## monoclinic (P21/c) Hf0.5Zr0.5O2 with Y on 6.25% of the cation sites and P on 6.25% of the cation sites, stress-free, one quasi-random Hf14Zr14Y2P2O64 cell
HSE06 results
mean static permittivity (at fixed strain): 18.1
lowest principal static permittivity (at fixed strain): 15.3
middle principal static permittivity (at fixed strain): 17.3
highest principal static permittivity (at fixed strain): 21.6

## BaTiO₃-based perovskite alloy with 1 Ta on the Ti sublattice and 1 N on the O sublattice per 8 formula units, lowest arrangement found, stress-free, space group Cm, pseudocubic axes a ≤ b ≤ c, single domain at 0 K and fixed strain
LDA results
remark: the same calculation in r2SCAN+rVV10 missed its lab check; the cell is polar, so this may be a frozen ferroelectric's response
mean static permittivity: 76.9
static permittivity along a: 84.8
static permittivity along b: 84.8
static permittivity along c: 60.9

## La- and Cl-doped o-ZrO₂ (Pca2₁), La on 6.25% of cation sites and Cl on 3.12% of anion sites, stress-free, one quasi-random Zr30La2O62Cl2 cell
r2SCAN+rVV10 results
mean static permittivity (at fixed strain): 26.4
static permittivity along the long axis a (at fixed strain): 22.8
static permittivity along b (at fixed strain): 28.1
static permittivity along the polar axis c (at fixed strain): 28.3

## polar orthorhombic (Pca21) Hf0.5Zr0.5O2 with La on 12.5% of the cation sites and F on 6.25% of the anion sites, stress-free, one quasi-random Hf14Zr14La4O60F4 cell
r2SCAN+rVV10 results
mean static permittivity (at fixed strain): 23.9
static permittivity along the long axis a (at fixed strain): 20.6
static permittivity along b (at fixed strain): 24.7
static permittivity along the polar axis c (at fixed strain): 26.3

## monoclinic (P21/c) ZrO2 with Nd on 6.25% of the cation sites and compensating vacancies on 1.56% of the O sites, clamped to the polar phase's (001) plane at -2% biaxial strain, in its own lowest orientation, one quasi-random Zr30Nd2O63 cell
LDA results
remark: not checked against measurements
mean static permittivity (at fixed strain): 19.0
static permittivity normal to the film (at fixed strain, with its long axis along the film's normal and its twofold axis in the film's plane): 16.3
mean optical permittivity: 5.30
lowest principal static permittivity (at fixed strain): 16.2
middle principal static permittivity (at fixed strain): 19.6
highest principal static permittivity (at fixed strain): 21.2

## (Mg, Nb) co-doped monoclinic HfO₂ (P21/c) with 3.12% Mg and 6.25% Nb on the cation sites, stress-free, one quasi-random Hf29Nb2MgO64 cell
HSE06 results
mean static permittivity (at fixed strain): 18.0
lowest principal static permittivity (at fixed strain): 15.0
middle principal static permittivity (at fixed strain): 18.7
highest principal static permittivity (at fixed strain): 20.4

## N,F-codoped monoclinic Hf₀.₅Zr₀.₅O₂ (P21/c) with N on 3.12% and F on 3.12% of anion sites, stress-free, one quasi-random Hf16Zr16O60N2F2 cell
HSE06 results
mean static permittivity (at fixed strain): 17.8
lowest principal static permittivity (at fixed strain): 15.4
middle principal static permittivity (at fixed strain): 18.6
highest principal static permittivity (at fixed strain): 19.5

## (Y, Mo) co-doped monoclinic Hf₀.₅Zr₀.₅O₂ (P21/c) with 12.5% Y and 6.25% Mo on the cation sites, stress-free, one quasi-random Hf13Zr13Y4Mo2O64 cell
r2SCAN+rVV10 results
mean static permittivity (at fixed strain): 20.0
lowest principal static permittivity (at fixed strain): 15.9
middle principal static permittivity (at fixed strain): 21.2
highest principal static permittivity (at fixed strain): 23.0

## Sc,H-codoped t-HfO₂ (P42/nmc) with 6.25% Sc on the cation sublattice and 3.12% H on the anion sublattice, stress-free, one quasi-random Hf30Sc2O62H2 cell
HSE06 results
remark: the same calculation in r2SCAN+rVV10 missed its lab check; the cell is held, and may deform if free
mean static permittivity (at fixed strain): 53.6
lowest principal static permittivity (at fixed strain): 18.2
middle principal static permittivity (at fixed strain): 60.8
highest principal static permittivity (at fixed strain): 81.7

## Pca2₁ Hf₀.₅Zr₀.₅O₂:N (3.12% anion-site substitution, 1.56% of O sites vacant for charge compensation), (111) film at -2% biaxial strain, one quasi-random Hf16Zr16O61N2 cell
r2SCAN+rVV10 results
remark: not checked against measurements
mean static permittivity (at fixed strain): 22.0
static permittivity normal to the film (at fixed strain): 23.1
mean optical permittivity: 4.98
static permittivity along the long axis a (at fixed strain): 19.2
static permittivity along b (at fixed strain): 22.7
static permittivity along the polar axis c (at fixed strain): 23.9

## perovskite BaTiO3 with 6 Pb for Ba in 8 formula units, one quasi-random cell, stress-free, space group P4mm, pseudocubic axes a ≤ b ≤ c, single domain at 0 K and fixed strain
PBEsol results
remark: the same calculation in r2SCAN+rVV10 missed its lab check; the cell is polar, so this may be a frozen ferroelectric's response
mean static permittivity: 104
static permittivity along a: 143
static permittivity along b: 143
static permittivity along c: 27.4

## polar orthorhombic (Pca21) Hf0.5Zr0.5O2 with Sc on 12.5% of the cation sites and Mo on 6.25% of the cation sites, stress-free, one quasi-random Hf13Zr13Sc4Mo2O64 cell
LDA results
mean static permittivity (at fixed strain): 24.4
static permittivity along the long axis a (at fixed strain): 20.8
static permittivity along b (at fixed strain): 26.7
static permittivity along the polar axis c (at fixed strain): 25.6

## monoclinic Hf₀.₅Zr₀.₅O₂ of space group P21/c doped with Gd (6.25% of cation sites) and Si (3.12% of cation sites), compensated by vacancies on 1.56% of O sites, stress-free, one quasi-random Zr15Hf14Gd2SiO63 cell
PBEsol results
mean static permittivity (at fixed strain): 19.0
lowest principal static permittivity (at fixed strain): 16.0
middle principal static permittivity (at fixed strain): 19.5
highest principal static permittivity (at fixed strain): 21.5

## monoclinic P21/c ZrO₂ with 3.12% Sr substitution on the cation sublattice and, on the O sublattice, 1.56% charge-compensating plus 1.56% uncompensated vacancies, stress-free, one quasi-random Zr31SrO62 cell
r2SCAN results
remark: not checked against measurements
mean static permittivity (at fixed strain): 20.3
mean optical permittivity: 5.02
lowest principal static permittivity (at fixed strain): 16.7
middle principal static permittivity (at fixed strain): 21.4
highest principal static permittivity (at fixed strain): 22.9

## ZrO₂:Ho (12.5 cat%) in the monoclinic P21/c phase with compensating V_O on 3.12% of sites, stress-free, one quasi-random Zr28Ho4O62 cell
PBEsol results
mean static permittivity (at fixed strain): 20.2
lowest principal static permittivity (at fixed strain): 17.4
middle principal static permittivity (at fixed strain): 20.7
highest principal static permittivity (at fixed strain): 22.5

## BaTiO₃-based perovskite alloy with 6 La on the Ba sublattice and 6 Al on the Ti sublattice per 8 formula units, one quasi-random cell, stress-free, space group Ama2, pseudocubic axes a ≤ b ≤ c, single domain at 0 K and fixed strain
LDA results
remark: the same calculation in r2SCAN+rVV10 missed its lab check
mean static permittivity: 32.9
static permittivity along a: 37.7
static permittivity along b: 30.5
static permittivity along c: 30.5

## (Sr, Mo)-codoped t-HfO₂ (P42/nmc) with dopants on 6.25% and 6.25% of cation sites, respectively, stress-free, one quasi-random Hf28Sr2Mo2O64 cell
LDA results
remark: the same calculation in r2SCAN+rVV10 missed its lab check; the tetragonal cell is distorted, and is tetragonal only on average
mean static permittivity (at fixed strain): 30.9
lowest principal static permittivity (at fixed strain): 25.1
middle principal static permittivity (at fixed strain): 30.3
highest principal static permittivity (at fixed strain): 37.3

## Hf₀.₅Zr₀.₅O₂:Ba (6.25 cat%) in the monoclinic P21/c phase with compensating V_O on 3.12% of sites, clamped to the polar phase's (111) plane at 0% biaxial strain, in its own lowest orientation, one quasi-random Hf15Zr15Ba2O62 cell
r2SCAN+rVV10 results
remark: not checked against measurements
mean static permittivity (at fixed strain): 22.0
static permittivity normal to the film (at fixed strain, with its long axis at about 55° to the film's normal, its twofold axis at about 55° to the film's normal and the normal within its acute angle): 20.0
mean optical permittivity: 4.65
lowest principal static permittivity (at fixed strain): 17.1
middle principal static permittivity (at fixed strain): 21.8
highest principal static permittivity (at fixed strain): 27.1

## (Sr, Mo)-codoped t-HfO₂ (P42/nmc) with dopants on 3.12% and 3.12% of cation sites, respectively, stress-free, one quasi-random Hf30SrMoO64 cell
r2SCAN+rVV10 results
remark: this method missed its lab check; the tetragonal cell is distorted, and is tetragonal only on average; the cell is held, and may deform if free; linear only in small fields
mean static permittivity (at fixed strain): 43.8
lowest principal static permittivity (at fixed strain): 19.3
middle principal static permittivity (at fixed strain): 44.4
highest principal static permittivity (at fixed strain): 67.9

## tetragonal (P42/nmc) phase of ZrO₂ doped with Ho on 6.25% of cation sites, with 1.56% of the O sites vacant for charge compensation, stress-free, one quasi-random Zr30Ho2O63 cell
HSE06 results
remark: the same calculation in r2SCAN+rVV10 missed its lab check
mean static permittivity (at fixed strain): 43.7
lowest principal static permittivity (at fixed strain): 20.9
middle principal static permittivity (at fixed strain): 54.0
highest principal static permittivity (at fixed strain): 56.3

## (Ca, Ta)-codoped t-HfO₂ (P42/nmc) with dopants on 3.12% and 6.25% of cation sites, respectively, stress-free, one quasi-random Hf29Ta2CaO64 cell
HSE06 results
remark: the same calculation in r2SCAN+rVV10 missed its lab check; the tetragonal cell is distorted, and is tetragonal only on average
mean static permittivity (at fixed strain): 28.1
lowest principal static permittivity (at fixed strain): 22.8
middle principal static permittivity (at fixed strain): 29.7
highest principal static permittivity (at fixed strain): 31.8

## perovskite SrHfO3 with 2 Na for Sr and 1 O vacancy in 8 formula units, lowest arrangement found, stress-free, space group Pm, pseudocubic axes a ≤ b ≤ c, single domain at 0 K and fixed strain
LDA results
remark: the same calculation in r2SCAN+rVV10 missed its lab check
mean static permittivity: 25.7
static permittivity along a: 26.1
static permittivity along b: 24.1
static permittivity along c: 26.8

## rutile TiO₂ with 4 Ti replaced by Zn and 8 by Ta in a supercell of 12 formula units, lowest arrangement found, stress-free, space group P42/mnm, the ideal rutile cell's axes a ≤ b, single domain at 0 K and fixed strain
PBEsol results
remark: the same calculation in r2SCAN+rVV10 missed its lab check; undoped rutile TiO2 comes out much too soft
mean static permittivity: 38.8
static permittivity along a: 39.5
static permittivity along b: 39.5
static permittivity along c: 37.4

## ZrO₂:(Mg,Nb) in the polar Pca2₁ phase, on 6.25% and 12.5% of cation sites respectively, stress-free, one quasi-random Zr26Nb4Mg2O64 cell
HSE06 results
mean static permittivity (at fixed strain): 27.5
static permittivity along the long axis a (at fixed strain): 22.3
static permittivity along b (at fixed strain): 29.6
static permittivity along the polar axis c (at fixed strain): 30.5

## (Ca, W)-codoped t-HfO₂ (P42/nmc) with dopants on 6.25% and 6.25% of cation sites, respectively, stress-free, one quasi-random Hf28Ca2W2O64 cell
LDA results
remark: the same calculation in r2SCAN+rVV10 missed its lab check; the tetragonal cell is distorted, and is tetragonal only on average; linear only in small fields; functionals disagree widely
mean static permittivity (at fixed strain): 31.7
lowest principal static permittivity (at fixed strain): 24.8
middle principal static permittivity (at fixed strain): 30.8
highest principal static permittivity (at fixed strain): 39.4

## ZrO₂:(Zn,Mo) in the polar Pca2₁ phase, on 6.25% and 6.25% of cation sites respectively, stress-free, one quasi-random Zr28Zn2Mo2O64 cell
HSE06 results
mean static permittivity (at fixed strain): 29.0
static permittivity along the long axis a (at fixed strain): 21.6
static permittivity along b (at fixed strain): 30.6
static permittivity along the polar axis c (at fixed strain): 34.7

## N,H-codoped polar orthorhombic ZrO₂ (Pca2_1) with N on 1.56% and H on 1.56% of the anion sites, stress-free, Zr32O62NH cell
r2SCAN+rVV10 results
mean static permittivity (at fixed strain): 25.0
static permittivity along the long axis a (at fixed strain): 21.6
static permittivity along b (at fixed strain): 26.2
static permittivity along the polar axis c (at fixed strain): 27.1

## Hf₀.₂₅Zr₀.₇₅O₂:Mg (6.25 cat%) in the monoclinic P21/c phase with compensating V_O on 3.12% of sites, stress-free, one quasi-random Zr23Hf7Mg2O62 cell
HSE06 results
mean static permittivity (at fixed strain): 18.0
lowest principal static permittivity (at fixed strain): 15.8
middle principal static permittivity (at fixed strain): 18.7
highest principal static permittivity (at fixed strain): 19.5

## rutile TiO₂ with 1 Ti replaced by Bi and 1 by Ta in a supercell of 16 formula units, lowest arrangement found, stress-free, space group C2, the ideal rutile cell's axes a ≤ b, single domain at 0 K and fixed strain
LDA results
remark: the same calculation in r2SCAN+rVV10 missed its lab check; the rutile cell can't hold a distortion that may lower it; a very soft mode makes the permittivity uncertain along one axis; functionals disagree on how polar it is; the cell is polar, so this may be a frozen ferroelectric's response; undoped rutile TiO2 comes out much too soft
mean static permittivity: 358
static permittivity along a: 219
static permittivity along b: 219
static permittivity along c: 640

## monoclinic (P21/c) HfO₂ with S on 3.12% of the anion sites, stress-free, Hf32O62S2 cell
r2SCAN results
mean static permittivity (at fixed strain): 18.8
lowest principal static permittivity (at fixed strain): 15.6
middle principal static permittivity (at fixed strain): 19.6
highest principal static permittivity (at fixed strain): 21.3

## Ruddlesden-Popper phase Ba₄Ti₃O₁₀, (001) film at 0% biaxial strain, space group Fmm2, the ideal Ruddlesden-Popper cell's axes a ≤ b, single domain at 0 K and fixed strain
PBEsol results
remark: the same calculation in r2SCAN+rVV10 missed its lab check; the cell is polar, so this may be a frozen ferroelectric's response
mean static permittivity: 53.0
static permittivity normal to the film: 39.1
static permittivity along a: 59.9
static permittivity along b: 59.9
static permittivity along c: 39.1

## t-phase ZrO₂ (P42/nmc) doped with 12.5% Al on the cation sublattice and charge-balanced by 3.12% O-site vacancies, with neighbouring-site clustering of the dopants, stress-free, Zr28Al4O62 cell
r2SCAN+rVV10 results
remark: this method missed its lab check
mean static permittivity (at fixed strain): 35.4
lowest principal static permittivity (at fixed strain): 19.6
middle principal static permittivity (at fixed strain): 35.3
highest principal static permittivity (at fixed strain): 51.3